Computed values

- ω-titanium, (0001) slab, 15.8 Å film: PBEsol nearest-neighbor distance averaged over all atoms 2.666 Å, slab thickness between the outermost nuclei 13.67 Å, shortest interatomic distance d_min 2.602 Å